With LAK on r2SCAN geometries, we obtain for a Ga atom (bonded to 4 O; 2.42 Å from the defect) at an O vacancy holding two H (charge +2; as one H on metal and a hydroxyl; the missing O was bonded to 1 In and 2 Ga; nearest metals Ga at 1.6 Å, Ga at 2.0 Å, In at 2.6 Å, Ga at 3.2 Å and Ga at 3.3 Å) in amorphous multicomponent oxide with In, Ga and Zn cations in a mole ratio of 1:4:1 (remark: such values missed their lab check; a learned potential made the glass) a ⁷¹Ga quadrupolar coupling constant C_Q of 11.7 MHz.
With HSE06 on r2SCAN geometries, we obtain for a Ga atom (bonded to 5 O at 1.84 to 2.25 Å) in amorphous In-Ga-O with In:Ga = 1:5 (melt-quench model no. 2, without defects) (remark: such values missed their lab check; a learned potential made the glass) a ⁷¹Ga quadrupolar coupling constant C_Q of -19.9 MHz.
Calculations on a Ga atom (neighbours O at 1.90, 1.91, 1.95, 2.06 and 2.15 Å; nearest metal In at 3.11 Å; 2.55 Å from the defect) at interstitial H (charge +1; as a hydroxyl; nearest metals Zn at 2.5 Å, Ga at 2.6 Å, Zn at 2.6 Å, In at 2.6 Å and In at 2.8 Å) in low-density amorphous InGaZnO4 (4.75 g/cm³) with r2SCAN (remark: such values missed their lab check; a learned potential made the glass) yield a ⁷¹Ga quadrupolar coupling constant C_Q of 15.3 MHz and an electric-field-gradient (EFG) asymmetry η of 0.28.
With LAK on r2SCAN geometries, we obtain for a Ga atom (bonded to 4 O; 2.94 Å from the defect) at interstitial H (charge -1; as a hydroxyl; nearest metals Ga at 2.4 Å, In at 2.5 Å, In at 2.8 Å, Ga at 2.9 Å and Ga at 3.0 Å) in amorphous In-Ga-O with In:Ga = 1:2 (remark: such values missed their lab check; a learned potential made the glass; it may ionize in a larger cell; metals trap two of the electrons, and in HSE06 such forms are almost never as stable as charge +1) a ⁷¹Ga quadrupolar coupling constant C_Q of 10.5 MHz.
Calculations on a Ga atom (bonded to 5 O; 3.47 Å from the defect) at an O vacancy holding one H (charge +1; as H on metal; the missing O was bonded to 4 Ga; nearest metals Ga at 1.8 Å, Ga at 2.1 Å, Ga at 2.2 Å, Ga at 2.3 Å and Ga at 3.4 Å) in amorphous Ga2O3 with LAK on r2SCAN geometries (remark: such values missed their lab check; a learned potential made the glass) yield a ⁷¹Ga quadrupolar coupling constant C_Q of 9.8 MHz.
Calculations on a Ga atom (bonded to 4 O at 1.80 to 1.86 Å) in amorphous In-Ga-Zn oxide (In:Ga:Zn = 1:2:1) (defect-free, quenched sample 1) with r2SCAN (remark: such values missed their lab check; a learned potential made the glass) yield a ⁷¹Ga quadrupolar coupling constant C_Q of -10.4 MHz and an electric-field-gradient (EFG) asymmetry η of 0.80.
With r2SCAN, we obtain for a Ga atom (bonded to 4 O; 2.69 Å from the defect) at interstitial H (charge -1; as H on metal; nearest metals Zn at 1.8 Å, In at 1.9 Å, Ga at 2.7 Å, In at 3.2 Å and Ga at 3.2 Å) in amorphous In-Ga-Zn oxide (In:Ga:Zn = 1:3:2) (remark: such values missed their lab check; a learned potential made the glass; usually not the lowest form at this charge; the sign means little, as η is near 1) a ⁷¹Ga quadrupolar coupling constant C_Q of -13.6 MHz and an electric-field-gradient (EFG) asymmetry η of 0.94.
Calculations on a Ga atom (bonded to 4 O; 3.42 Å from the defect) at interstitial H (charge -1; as H on metal; nearest metals Zn at 1.7 Å, Zn at 1.8 Å, Zn at 2.7 Å, Zn at 3.1 Å and Zn at 3.2 Å) in amorphous multicomponent oxide with In, Ga and Zn cations in a mole ratio of 5:1:6 with r2SCAN (remark: such values missed their lab check; a learned potential made the glass; usually not the lowest form at this charge) yield a ⁷¹Ga quadrupolar coupling constant C_Q of -10.3 MHz and an electric-field-gradient (EFG) asymmetry η of 0.10.
With HSE06 on r2SCAN geometries, we obtain for a Ga atom (bonded to 4 O; 3.42 Å from the defect) at interstitial H (charge -1; as a hydroxyl; nearest metals Zn at 2.3 Å, Zn at 2.4 Å, Ga at 2.4 Å, Zn at 2.7 Å and Zn at 2.9 Å) in amorphous multicomponent oxide with In, Ga and Zn cations in a mole ratio of 1:3:6 (remark: such values missed their lab check; a learned potential made the glass; metals trap two of the electrons, and in HSE06 such forms are almost never as stable as charge +1) a ⁷¹Ga quadrupolar coupling constant C_Q of -19.9 MHz.
With HSE06 on r2SCAN geometries, we obtain for a Ga atom (neighbours O at 1.86, 1.86, 1.90, 1.91 and 2.13 Å; nearest metal In at 2.99 Å; 3.01 Å from the defect) at an O vacancy (charge +2; the missing O was bonded to 1 In and 2 Ga; nearest metals Ga at 1.7 Å, Ga at 1.8 Å, In at 2.1 Å, Ga at 3.0 Å and Ga at 3.2 Å) in amorphous In-Ga oxide (In:Ga = 1:1) (remark: such values missed their lab check; a learned potential made the glass) a ⁷¹Ga quadrupolar coupling constant C_Q of 8.0 MHz and an electric-field-gradient (EFG) asymmetry η of 0.81.
Calculations on a Ga atom (bonded to 4 O; 3.97 Å from the defect) at interstitial H (charge -1; as H on metal; nearest metals Ga at 1.6 Å, In at 2.5 Å, Zn at 3.3 Å, Zn at 3.3 Å and In at 3.3 Å) in amorphous In-Ga-Zn oxide (In:Ga:Zn = 2:2:1) with LAK on r2SCAN geometries (remark: such values missed their lab check; a learned potential made the glass; usually not the lowest form at this charge) yield a ⁷¹Ga quadrupolar coupling constant C_Q of -16.8 MHz.
With HSE06 on r2SCAN geometries, we obtain for a Ga atom (bonded to 4 O; 2.84 Å from the defect) at interstitial H (charge -1; as a hydroxyl; nearest metals Ga at 2.4 Å, Zn at 2.5 Å, Zn at 2.6 Å, Ga at 2.8 Å and Ga at 3.0 Å) in amorphous multicomponent oxide with In, Ga and Zn cations in a mole ratio of 1:1:4 (remark: such values missed their lab check; a learned potential made the glass; it may ionize in a larger cell; metals trap two of the electrons, and in HSE06 such forms are almost never as stable as charge +1) a ⁷¹Ga quadrupolar coupling constant C_Q of -12.0 MHz.